Relaxed structures from a DFT study of interstitial H near the interface of SiO2 on GaN(1-100)

They can include metastable forms and reference structures, such as a clean host or a free molecule. Learned potentials proposed many of the starting structures, and made any amorphous part.

A periodic cell (Ga80H5N80O70Si35, net moment 1 μB), relaxed in r2SCAN:
270
Lattice="12.7344 0 0 0 10.3688 0 -0.7418 0.9081 25.2844" pbc="T T T"
N 10.885 4.715 0.394
Ga 10.894 2.744 0.572
N 1.393 4.762 0.65
N 4.57 4.854 0.618
Ga 10.922 7.945 0.633
Ga 1.386 8.055 0.594
N 10.836 9.899 0.622
N 1.46 10.046 0.58
Ga 1.4 2.809 0.664
N 7.707 4.623 0.684
Ga 7.732 8.027 0.682
Ga 4.592 2.898 0.79
Ga 4.547 8.073 0.797
N 4.62 10.027 0.815
Ga 7.727 2.712 0.934
N 7.691 9.997 0.891
Ga 12.501 0.251 1.445
Ga 12.473 5.437 1.445
Ga 9.333 5.373 1.533
N 12.505 2.2 1.55
Ga 6.167 5.439 1.645
Ga 2.964 5.494 1.579
N 9.335 7.322 1.613
N 12.541 7.388 1.571
Ga 9.339 0.222 1.71
Ga 2.986 0.294 1.669
N 2.977 2.245 1.669
N 9.401 2.166 1.713
N 2.913 7.437 1.665
N 6.154 7.383 1.678
Ga 6.144 0.279 1.83
N 6.107 2.218 1.826
N 12.494 4.802 3.328
N 12.493 9.975 3.329
Ga 12.487 2.852 3.385
N 2.97 4.826 3.422
N 9.341 4.782 3.407
Ga 12.517 8.005 3.408
Ga 9.363 2.831 3.51
Ga 2.974 2.877 3.484
N 6.147 4.814 3.487
Ga 2.932 8.027 3.491
Ga 6.152 8.008 3.518
Ga 9.339 7.975 3.453
N 9.34 9.934 3.514
N 2.945 9.999 3.496
Ga 6.148 2.866 3.6
N 6.137 9.959 3.606
Ga 1.288 0.331 4.224
Ga 1.344 5.422 4.321
Ga 10.937 5.424 4.336
Ga 7.763 0.236 4.448
Ga 10.946 0.232 4.36
N 1.345 2.243 4.358
N 7.771 2.193 4.442
N 10.959 2.185 4.397
Ga 7.765 5.428 4.386
Ga 4.545 5.457 4.397
N 1.341 7.379 4.405
N 4.529 7.405 4.424
N 7.755 7.373 4.415
N 10.948 7.374 4.379
Ga 4.539 0.271 4.454
N 4.531 2.218 4.454
H 2.346 9.658 5.657
N 1.476 9.925 6.141
Ga 1.372 2.847 6.209
Ga 10.941 2.827 6.224
N 1.365 4.799 6.188
N 4.563 4.807 6.236
N 7.762 4.788 6.229
N 10.935 4.779 6.191
Ga 10.942 7.997 6.225
N 10.982 9.957 6.207
Ga 7.772 2.835 6.268
Ga 4.57 2.861 6.27
Ga 1.333 7.883 6.269
Ga 4.547 8.017 6.274
Ga 7.756 8.009 6.255
N 4.534 9.981 6.283
N 7.768 9.962 6.271
N -0.195 2.177 7.145
Ga 2.96 5.423 7.149
N 2.958 2.228 7.16
N 6.168 2.197 7.166
N 9.367 2.188 7.179
Ga 6.17 5.432 7.156
Ga 9.356 5.417 7.154
Ga 12.505 5.4 7.155
N 2.948 7.382 7.211
N 6.146 7.384 7.172
N 9.362 7.371 7.156
N 12.505 7.359 7.219
Ga 6.168 10.61 7.168
Ga 9.368 10.603 7.157
Ga 12.488 10.622 7.186
Ga 3.038 0.319 7.286
Ga -0.214 2.83 8.991
Ga 6.175 2.842 8.999
Ga 9.35 2.831 9.023
Ga 2.968 2.858 8.997
N -0.217 4.781 8.996
N 2.96 4.803 8.985
N 6.174 4.794 8.996
N 9.358 4.78 8.998
Ga 6.148 8.016 9.016
Ga 9.374 8.009 8.992
N -0.177 9.955 8.98
N 2.97 9.966 9.038
N 6.153 9.967 8.991
N 9.366 9.966 8.988
Ga -0.177 8.001 9.074
Ga 2.959 8.014 9.077
N 1.377 2.173 9.87
N 4.574 2.184 9.875
N 10.943 2.191 9.942
Ga 4.568 5.444 9.889
Ga 7.774 5.403 9.942
Ga 1.371 5.454 9.921
N 7.77 7.356 9.868
Ga 4.577 10.595 9.948
Ga 7.75 10.622 9.883
Ga 10.952 10.603 9.917
N 7.75 2.208 9.957
Ga 10.931 5.405 9.959
N 4.556 7.393 9.994
N 10.955 7.361 9.96
Ga 1.387 10.582 9.968
N 1.402 7.398 10.093
Ga 4.56 2.847 11.677
Ga 1.38 2.868 11.651
N 1.363 4.829 11.729
N 4.566 4.803 11.691
Ga 7.779 8.03 11.656
N 10.96 9.946 11.728
N 7.73 9.976 11.682
Ga 7.72 2.832 11.821
Ga 10.947 2.843 11.785
N 7.791 4.774 11.804
N 10.911 4.79 11.81
Ga 10.963 7.996 11.785
N 1.39 9.928 11.78
N 4.542 9.957 11.757
Ga 4.579 8.021 11.867
Ga 1.419 8.006 12.039
N 2.956 2.225 12.531
N -0.159 2.141 12.623
N 6.258 7.333 12.628
Ga 9.334 10.579 12.601
N 6.096 2.139 12.732
N 9.344 2.143 12.65
Ga 2.987 5.414 12.666
Ga 6.154 5.377 12.664
N 9.327 7.416 12.663
Ga -0.199 10.541 12.712
Ga 6.148 10.545 12.689
Ga 2.967 10.614 12.742
Ga -0.212 5.364 12.764
Ga 9.346 5.434 12.818
N -0.24 7.316 12.923
N 3.109 7.366 13.133
H 9.374 2.419 13.635
Si 2.896 2.863 14.175
O 2.882 4.45 14.168
O 5.994 4.41 14.197
O 6.11 9.536 14.213
O 9.178 9.771 14.199
H 2.883 10.284 14.218
Si 0.037 2.755 14.255
Si 5.761 2.837 14.336
O -0.192 4.337 14.268
Si 6.383 7.962 14.276
Si 9.227 8.175 14.27
O -0.225 9.609 14.287
Si 12.155 8.067 14.53
O 9.463 5.018 14.592
O 1.509 2.296 14.793
O 4.276 2.355 14.833
Si 3.642 7.474 14.91
O 7.841 7.595 14.91
O 5.222 7.076 14.972
O 10.611 7.743 14.961
O 11.648 1.915 15.059
O 6.68 2.143 15.431
O 3.689 8.915 15.698
O 0.176 7.372 15.769
O 2.863 6.442 15.874
Si 9.359 4.705 16.166
O 7.899 4.131 16.527
Si 11.369 2.288 16.603
O 10.381 3.534 16.611
Si 7.275 2.691 16.824
O 8.258 1.468 17.132
O 9.62 5.881 17.241
O 0.04 2.72 17.26
Si 3.902 9.173 17.301
O 10.786 1.029 17.427
Si 0.104 7.592 17.387
Si 2.794 6.422 17.506
O 0.405 9.174 17.568
O 2.801 10.307 17.669
O 1.25 6.597 17.96
O 3.636 7.721 17.989
O 5.296 9.641 18.008
O 6.295 2.928 18.069
Si 9.362 1.073 18.199
O 3.43 5.104 18.188
O 11.483 7.302 18.196
Si 1.436 9.999 18.485
Si 10.121 6.542 18.621
Si 0.428 2.513 18.813
O 9.027 10.022 18.81
O 0.809 0.974 19.077
O 1.637 3.478 19.129
O 8.937 7.508 19.139
O 9.396 2.241 19.324
O 4.142 2.785 19.37
Si 3.107 4.014 19.353
Si 5.729 2.55 19.523
Si 5.63 9.844 19.61
O 11.935 2.947 19.749
O 1.818 9.009 19.679
Si 8.551 8.895 19.846
O 6.043 1.014 19.869
O 10.436 5.596 19.923
O 6.937 8.973 20.055
Si 10.584 2.395 20.419
O 4.307 9.542 20.52
O 6.367 3.433 20.73
O 3.152 4.641 20.833
Si 2.906 8.761 20.825
O 10.889 0.906 20.938
O 3.277 7.209 20.876
O 8.159 5.333 21.144
O 5.476 5.849 21.214
O 9.421 9.089 21.218
Si 9.759 5.08 21.312
O 10.08 3.496 21.482
Si 6.681 4.802 21.529
Si 3.876 5.887 21.52
O 12.058 8.983 21.766
Si 10.713 9.909 21.783
O 2.066 9.135 22.146
O 10.345 5.772 22.692
Si 0.583 9.288 22.78
O 3.475 5.815 23.099
O 0.319 10.879 23.094
O 6.685 4.688 23.153
O 10.529 10.435 23.295
O 2.631 0.905 23.827
O 8.203 11.056 23.802
O 8.262 6.615 23.922
O 5.425 11.089 23.873
Si 9.868 6.477 24.081
O 5.625 6.838 24.117
O 0.541 8.431 24.147
Si 1.095 1.3 24.238
Si 6.891 5.865 24.236
Si 9.736 1.046 24.263
O 10.087 2.61 24.345
O 0.784 2.863 24.346
O 10.43 7.939 24.349
Si 4.034 6.643 24.356
Si 6.857 1.185 24.532
Si 4.03 1.319 24.487
O 4.075 2.915 24.532
O 3.471 8.123 24.511
H 7.038 8.742 24.459
O 6.955 2.757 24.654
H 0.685 6.011 24.968

A periodic cell (Ga80H5N80O70Si35, net moment 1 μB), relaxed in r2SCAN:
270
Lattice="12.7344 0 0 0 10.3688 0 -0.7418 0.9081 25.2844" pbc="T T T"
N 10.9 4.716 0.397
Ga 10.911 2.745 0.577
N 1.405 4.763 0.65
N 4.585 4.856 0.615
Ga 10.94 7.948 0.638
Ga 1.403 8.058 0.594
N 10.858 9.901 0.632
N 1.477 10.048 0.576
Ga 1.414 2.811 0.663
N 7.721 4.625 0.684
Ga 7.751 8.029 0.682
Ga 4.609 2.9 0.784
Ga 4.564 8.074 0.792
N 4.643 10.028 0.802
Ga 7.744 2.714 0.935
N 7.711 9.999 0.889
Ga 12.525 0.251 1.465
Ga 9.347 5.375 1.535
Ga 12.488 5.438 1.45
N 12.521 2.201 1.556
Ga 6.181 5.439 1.643
Ga 2.978 5.496 1.575
N 9.353 7.324 1.617
N 12.559 7.391 1.577
Ga 9.358 0.224 1.714
Ga 3.01 0.297 1.651
N 2.994 2.248 1.663
N 9.417 2.168 1.717
N 2.931 7.438 1.661
N 6.172 7.383 1.674
Ga 6.163 0.279 1.824
N 6.122 2.218 1.822
N 12.507 4.802 3.333
Ga 12.504 2.847 3.391
N 2.983 4.827 3.417
N 9.355 4.786 3.409
Ga 12.54 8.012 3.411
N 12.543 9.988 3.36
Ga 9.376 2.835 3.513
Ga 2.99 2.882 3.478
N 6.161 4.811 3.485
Ga 2.955 8.029 3.49
Ga 6.172 8.006 3.513
Ga 9.359 7.98 3.458
N 9.363 9.939 3.52
N 2.994 9.991 3.465
Ga 6.161 2.863 3.597
N 6.16 9.956 3.599
Ga 1.399 0.331 4.236
Ga 1.358 5.422 4.32
Ga 10.949 5.433 4.339
Ga 7.779 0.236 4.447
Ga 10.966 0.245 4.373
Ga 4.556 0.259 4.439
N 1.367 2.245 4.358
N 4.543 2.209 4.446
N 7.782 2.194 4.442
N 10.971 2.195 4.406
Ga 4.557 5.449 4.393
Ga 7.776 5.429 4.386
N 1.37 7.38 4.407
N 4.55 7.395 4.417
N 7.773 7.374 4.415
N 10.969 7.385 4.386
H 0.38 9.573 5.68
N 1.24 9.931 6.127
Ga 1.353 2.848 6.208
Ga 10.925 2.848 6.231
N 1.365 4.801 6.189
N 4.563 4.789 6.232
N 7.763 4.788 6.229
N 10.934 4.797 6.195
Ga 10.955 8.007 6.238
N 10.963 9.975 6.231
Ga 4.555 2.84 6.263
Ga 7.764 2.835 6.269
Ga 1.417 7.87 6.272
Ga 4.564 8.006 6.26
Ga 7.764 8.009 6.255
N 4.522 9.962 6.259
N 7.753 9.962 6.271
N 2.93 2.178 7.136
Ga 2.966 5.405 7.148
N 6.155 2.191 7.162
N 9.354 2.194 7.185
N 12.512 2.229 7.17
Ga 6.168 5.424 7.154
Ga 9.353 5.425 7.158
Ga 12.508 5.416 7.158
N -0.192 7.375 7.212
N 2.988 7.365 7.222
N 6.156 7.377 7.169
N 9.37 7.378 7.161
Ga 3.002 10.625 7.205
Ga 6.151 10.606 7.164
Ga 9.348 10.608 7.163
Ga 12.444 0.317 7.267
Ga 2.948 2.831 8.979
Ga 6.159 2.838 8.996
Ga 9.335 2.836 9.028
Ga -0.235 2.856 9.012
N -0.228 4.801 9.004
N 2.949 4.783 8.979
N 6.166 4.79 8.995
N 9.349 4.785 9.001
Ga 6.141 8.009 9.013
Ga 9.366 8.017 8.997
N -0.219 9.964 9.029
N 2.93 9.958 8.989
N 6.133 9.961 8.984
N 9.345 9.973 8.996
Ga -0.183 8.009 9.073
Ga 2.955 8.008 9.082
N 1.36 2.174 9.871
N 4.555 2.176 9.866
Ga 4.557 5.434 9.885
Ga 7.763 5.404 9.944
Ga 1.365 5.454 9.923
N 7.761 7.357 9.869
Ga 4.547 10.587 9.921
Ga 7.727 10.622 9.884
Ga 10.92 10.611 9.946
N 7.732 2.208 9.958
N 10.923 2.201 9.956
Ga 10.919 5.416 9.966
N 4.55 7.385 9.993
N 10.947 7.37 9.963
Ga 1.367 10.583 9.968
N 1.397 7.398 10.094
Ga 4.544 2.841 11.67
Ga 1.369 2.869 11.653
N 1.353 4.83 11.73
N 4.555 4.798 11.687
Ga 7.767 8.03 11.657
N 4.519 9.953 11.735
N 7.712 9.976 11.683
Ga 7.704 2.832 11.822
Ga 10.93 2.85 11.796
N 7.78 4.774 11.805
N 10.899 4.796 11.816
Ga 10.95 8.002 11.79
N 1.377 9.93 11.781
N 10.936 9.951 11.752
Ga 4.566 8.017 11.863
Ga 1.409 8.007 12.04
N 2.944 2.223 12.531
N -0.172 2.144 12.626
N 6.245 7.329 12.625
Ga 9.31 10.583 12.616
N 6.079 2.135 12.727
N 9.325 2.147 12.659
Ga 2.977 5.412 12.666
Ga 6.141 5.374 12.662
N 9.313 7.42 12.667
Ga -0.213 10.545 12.717
Ga 6.125 10.542 12.677
Ga 2.954 10.613 12.738
Ga -0.222 5.367 12.767
Ga 9.333 5.438 12.822
N -0.251 7.32 12.926
N 3.098 7.365 13.133
H 9.349 2.427 13.643
Si 2.888 2.861 14.175
O 2.878 4.447 14.168
O 5.985 4.405 14.194
O 6.084 9.533 14.201
O 9.15 9.774 14.212
H 2.888 10.28 14.214
Si 0.029 2.758 14.258
Si 5.751 2.833 14.334
O -0.197 4.34 14.271
Si 6.368 7.96 14.273
Si 9.211 8.178 14.275
O -0.23 9.612 14.293
Si 12.145 8.071 14.533
O 9.461 5.023 14.596
O 1.501 2.295 14.794
O 4.267 2.351 14.834
Si 3.63 7.473 14.911
O 7.824 7.595 14.911
O 5.21 7.072 14.97
O 10.599 7.752 14.962
O 11.64 1.92 15.063
O 6.675 2.141 15.428
O 3.681 8.913 15.7
O 0.165 7.372 15.771
O 2.851 6.441 15.875
Si 9.356 4.708 16.169
O 7.896 4.13 16.523
Si 11.366 2.294 16.608
O 10.381 3.541 16.619
Si 7.271 2.69 16.821
O 8.254 1.47 17.134
O 9.61 5.885 17.246
O 0.04 2.721 17.262
Si 3.899 9.171 17.303
O 10.783 1.034 17.432
Si 0.099 7.593 17.388
Si 2.787 6.42 17.507
O 0.405 9.174 17.569
O 2.802 10.307 17.672
O 1.244 6.596 17.961
O 3.631 7.719 17.99
O 5.295 9.636 18.008
O 6.29 2.931 18.065
Si 9.358 1.076 18.203
O 3.423 5.103 18.188
O 11.477 7.307 18.198
Si 1.435 9.998 18.488
Si 10.118 6.544 18.625
Si 0.426 2.513 18.816
O 9.027 10.023 18.813
O 0.806 0.973 19.079
O 1.635 3.476 19.137
O 8.936 7.51 19.149
O 9.391 2.241 19.331
O 4.142 2.786 19.373
Si 3.105 4.014 19.356
Si 5.73 2.552 19.521
Si 5.632 9.845 19.61
O 11.931 2.946 19.748
O 1.818 9.009 19.682
O 6.045 1.016 19.864
O 10.439 5.596 19.924
Si 8.553 8.899 19.853
O 6.938 8.977 20.06
Si 10.583 2.395 20.422
O 4.309 9.545 20.519
O 6.372 3.434 20.728
O 3.155 4.643 20.834
Si 2.91 8.761 20.825
O 10.89 0.908 20.944
O 3.284 7.209 20.873
O 8.165 5.335 21.147
O 5.483 5.85 21.211
O 9.424 9.093 21.224
Si 9.765 5.081 21.316
O 10.082 3.497 21.486
Si 6.686 4.802 21.528
Si 3.883 5.888 21.518
O 12.065 8.985 21.766
Si 10.719 9.909 21.788
O 2.074 9.132 22.148
O 10.357 5.774 22.692
Si 0.59 9.289 22.78
O 3.486 5.817 23.098
O 0.334 10.882 23.09
O 6.689 4.688 23.153
O 10.549 10.432 23.303
O 2.648 0.912 23.821
O 8.227 11.057 23.805
O 8.275 6.612 23.922
O 5.449 11.095 23.865
Si 9.882 6.477 24.084
O 5.64 6.841 24.116
O 0.548 8.434 24.148
Si 1.111 1.303 24.234
Si 6.903 5.865 24.236
Si 9.759 1.047 24.271
O 10.108 2.611 24.35
O 0.798 2.866 24.344
Si 4.049 6.646 24.354
O 10.442 7.939 24.354
Si 6.879 1.188 24.53
Si 4.051 1.322 24.477
O 4.096 2.918 24.525
O 3.485 8.126 24.507
H 7.06 8.741 24.458
O 6.979 2.76 24.653
H 0.694 6.014 24.969

A periodic cell (Ga80H5N80O70Si35, charge -1), relaxed in r2SCAN:
270
Lattice="12.7344 0 0 0 10.3688 0 -0.7418 0.9081 25.2844" pbc="T T T"
N 10.89 4.708 0.4
Ga 10.906 2.734 0.592
N 4.572 4.852 0.631
Ga 10.929 7.939 0.637
Ga 1.407 8.045 0.631
N 10.849 9.895 0.637
N 1.462 10.039 0.583
Ga 1.405 2.808 0.678
N 7.712 4.611 0.688
N 1.398 4.761 0.67
Ga 7.742 8.018 0.675
Ga 4.595 2.893 0.8
Ga 4.537 8.063 0.838
N 4.626 10.019 0.813
Ga 7.733 2.7 0.946
N 7.699 9.988 0.891
Ga 12.525 0.236 1.496
Ga 9.337 5.365 1.544
Ga 12.48 5.426 1.47
N 12.513 2.186 1.562
Ga 2.966 5.501 1.621
N 9.342 7.313 1.615
N 12.535 7.377 1.566
Ga 9.346 0.212 1.722
Ga 2.987 0.299 1.671
N 2.982 2.248 1.664
N 9.408 2.158 1.723
Ga 6.172 5.429 1.657
N 2.918 7.44 1.718
N 6.178 7.371 1.663
Ga 6.146 0.26 1.837
N 6.113 2.2 1.825
N 12.485 4.763 3.333
Ga 12.505 2.812 3.409
N 2.971 4.789 3.437
N 9.347 4.771 3.412
Ga 12.514 7.992 3.411
N 12.526 9.965 3.369
Ga 2.966 2.841 3.498
Ga 9.373 2.82 3.522
N 6.171 4.776 3.482
Ga 6.18 7.983 3.511
Ga 9.35 7.971 3.462
N 9.35 9.93 3.52
N 2.965 10.028 3.455
Ga 6.154 2.838 3.605
Ga 2.943 8.047 3.625
N 6.148 9.94 3.607
Ga 1.337 5.398 4.332
Ga 10.945 5.422 4.34
Ga 1.359 0.246 4.376
Ga 10.965 0.217 4.381
N 1.351 2.206 4.375
N 10.959 2.175 4.413
Ga 4.561 5.41 4.395
Ga 7.769 5.422 4.388
N 1.279 7.308 4.371
N 4.62 7.314 4.378
N 7.779 7.363 4.418
N 10.941 7.369 4.384
Ga 4.53 0.241 4.464
Ga 7.766 0.221 4.456
N 4.54 2.2 4.455
N 7.779 2.181 4.45
H 2.954 8.658 5.344
Ga 1.356 2.823 6.22
Ga 10.938 2.841 6.236
N 1.362 4.771 6.194
N 4.556 4.775 6.242
N 7.758 4.794 6.232
N 10.938 4.796 6.197
Ga 1.473 8.047 6.191
Ga 4.438 8.045 6.204
Ga 10.973 8.008 6.231
N 1.32 10.027 6.239
N 10.939 9.964 6.224
Ga 4.554 2.829 6.276
Ga 7.766 2.841 6.271
Ga 7.738 8.008 6.258
N 4.584 10.017 6.301
N 7.763 9.961 6.279
Ga -0.203 5.449 7.135
Ga 6.147 5.449 7.141
Ga 9.356 5.432 7.147
N 6.114 7.394 7.149
N 2.947 2.193 7.153
N 6.174 2.208 7.174
N 9.355 2.197 7.184
N 12.503 2.206 7.166
Ga 2.948 5.404 7.155
N -0.169 7.396 7.185
N 9.365 7.38 7.154
Ga 2.943 10.604 7.152
Ga 6.166 10.619 7.174
Ga 9.36 10.606 7.155
Ga 12.503 10.62 7.169
N 2.948 7.315 7.297
Ga -0.228 2.846 8.982
Ga 2.956 2.823 8.972
Ga 6.164 2.85 8.992
Ga 9.341 2.839 9.018
N -0.222 4.802 8.991
N 2.951 4.768 8.998
N 6.165 4.802 8.992
N 9.351 4.789 8.996
Ga -0.175 8.015 9.034
Ga 6.128 8.015 8.984
Ga 9.367 8.021 8.98
N -0.216 9.966 9.003
N 2.951 9.961 8.996
N 6.149 9.966 8.998
N 9.35 9.977 8.995
Ga 2.953 8.009 9.082
N 1.36 2.171 9.866
N 4.567 2.179 9.87
N 10.929 2.205 9.947
Ga 4.553 5.441 9.877
Ga 7.764 5.414 9.927
Ga 10.929 5.42 9.943
Ga 1.368 5.455 9.911
N 7.759 7.365 9.858
N 10.952 7.372 9.948
Ga 1.373 10.575 9.933
Ga 4.547 10.587 9.905
Ga 7.736 10.626 9.879
Ga 10.941 10.612 9.914
N 7.74 2.215 9.957
N 4.555 7.389 10.006
N 1.388 7.397 10.105
Ga 1.373 2.869 11.635
Ga 7.768 8.037 11.64
Ga 4.548 2.845 11.66
N 1.355 4.831 11.727
N 4.56 4.802 11.687
N 4.528 9.96 11.736
N 7.72 9.983 11.684
N 10.942 9.957 11.735
Ga 7.712 2.838 11.81
Ga 10.936 2.853 11.777
N 7.784 4.781 11.796
N 10.903 4.801 11.804
Ga 10.954 8.008 11.766
N 1.381 9.934 11.769
Ga 4.575 8.025 11.852
Ga 1.401 8.013 12.015
N 2.946 2.229 12.524
N -0.169 2.149 12.618
N 6.252 7.336 12.623
Ga 9.322 10.587 12.601
N 6.087 2.143 12.723
N 9.333 2.153 12.651
Ga 2.98 5.413 12.656
Ga 6.145 5.38 12.652
N 9.318 7.426 12.654
Ga -0.207 10.547 12.697
Ga 6.13 10.548 12.668
Ga 2.956 10.615 12.722
Ga -0.219 5.37 12.752
Ga 9.338 5.444 12.804
N -0.251 7.324 12.917
N 3.099 7.368 13.124
H 9.359 2.432 13.633
Si 0.032 2.764 14.245
Si 2.891 2.867 14.164
O 5.994 4.414 14.191
O 2.882 4.454 14.164
O 6.094 9.543 14.2
O 9.165 9.779 14.202
H 2.881 10.292 14.202
Si 5.755 2.841 14.323
O -0.201 4.345 14.263
Si 6.374 7.97 14.265
Si 9.217 8.183 14.26
O -0.234 9.619 14.281
Si 12.145 8.077 14.517
O 9.45 5.032 14.586
O 1.504 2.307 14.79
O 4.271 2.361 14.827
Si 3.631 7.478 14.893
O 7.831 7.604 14.904
O 5.213 7.085 14.967
O 10.601 7.752 14.954
O 11.647 1.926 15.06
O 6.675 2.15 15.425
O 3.675 8.917 15.692
O 0.164 7.385 15.763
O 2.854 6.447 15.865
Si 9.351 4.717 16.159
O 7.894 4.139 16.525
Si 11.365 2.304 16.6
O 10.376 3.549 16.607
Si 7.265 2.699 16.817
O 8.246 1.479 17.139
O 9.607 5.889 17.242
O 0.033 2.735 17.265
Si 3.894 9.173 17.293
O 10.779 1.045 17.423
Si 0.094 7.598 17.38
Si 2.784 6.426 17.495
O 0.397 9.178 17.575
O 2.796 10.309 17.665
O 1.241 6.601 17.95
O 3.627 7.723 17.983
O 5.288 9.639 18.003
O 6.279 2.94 18.058
Si 9.357 1.083 18.199
O 3.416 5.109 18.183
O 11.476 7.303 18.194
Si 1.433 10.002 18.487
Si 10.113 6.546 18.623
Si 0.422 2.52 18.817
O 9.029 10.027 18.805
O 0.808 0.981 19.072
O 1.628 3.487 19.14
O 8.933 7.516 19.143
O 9.392 2.244 19.331
O 4.133 2.797 19.372
Si 3.099 4.027 19.358
Si 5.721 2.561 19.516
Si 5.625 9.851 19.605
O 1.818 9.017 19.683
O 11.929 2.948 19.753
Si 8.553 8.906 19.849
O 6.036 1.023 19.853
O 10.427 5.598 19.924
O 6.937 8.987 20.051
Si 10.581 2.394 20.427
O 4.304 9.552 20.517
O 6.365 3.44 20.721
O 3.147 4.657 20.835
Si 2.904 8.768 20.832
O 10.889 0.905 20.941
O 3.285 7.218 20.874
O 8.155 5.333 21.148
O 5.474 5.852 21.214
O 9.423 9.098 21.218
Si 9.757 5.082 21.321
O 10.076 3.497 21.485
Si 6.676 4.803 21.535
Si 3.876 5.897 21.532
O 12.061 8.985 21.778
Si 10.717 9.911 21.797
O 2.065 9.131 22.152
O 10.35 5.77 22.693
Si 0.584 9.29 22.8
O 3.473 5.829 23.106
O 0.327 10.883 23.094
O 6.671 4.677 23.154
O 10.538 10.44 23.304
O 2.635 0.911 23.831
O 8.216 11.055 23.809
O 8.262 6.584 23.914
O 5.436 11.094 23.87
Si 9.868 6.467 24.093
O 5.627 6.827 24.119
Si 6.888 5.849 24.246
O 0.544 8.439 24.166
Si 9.747 1.046 24.285
Si 1.097 1.298 24.253
O 10.412 7.937 24.341
O 10.093 2.611 24.354
O 0.782 2.862 24.353
Si 4.035 6.645 24.378
Si 6.867 1.182 24.539
Si 4.037 1.313 24.496
O 4.086 2.911 24.538
O 3.476 8.125 24.532
H 7.075 8.735 24.45
O 6.974 2.755 24.658
H 0.692 6.019 24.993
